compound, symmetry, system, functional, remark, top zone-centre optical mode [cm-1]
orthorhombic W₃VSi₄, Pmmm, -, DFT (PBEsol), without LO-TO splitting, 406
orthorhombic Ge₂Pb₅C, Pmm2, -, PET-OMat-S (machine-learned potential), without LO-TO splitting, 642
NiAuIn, Imma, +2% uniaxial strain along [010], hybrid DFT (HSE06), without LO-TO splitting, 240
tetragonal TaCuGeSi, P4/nmm, -, hybrid DFT (HSE06), without LO-TO splitting, 333